Calculated properties

At the GGA-PBEsol level, AgPd3Zn4 (space group R-3m) (at a pressure of 2 GPa) shows a cell length a of 5.649 Å, a lattice parameter c of 12.30 Å, a calculated density of 10.09 g/cm³, a mean nearest-neighbour (NN) spacing of 2.620 Å, a shortest Ag nearest-neighbour distance of 2.620 Å and a d_max from Ag to its first coordination shell of 2.824 Å.